First-principles data

Within DFT-r2SCAN, an isolated sheet of NiGaS2BrCl is found to have a formation energy of -0.69 eV per atom.

triclinic NbMoWS6 [P1, no. 1] was studied in PBE+D3(BJ), where its formation energy equals -1.06 eV per atom.

trigonal TiNb3Mo2C3 [P3m1, no. 156] was studied in LAK (remark: doubtful: it includes the strain energy of another functional's geometry), where its formation energy equals -0.47 eV per atom.

tetragonal CCOC [I4/mmm, no. 139] was studied in DFT (LDA), where its formation energy equals -2.39 eV per atom.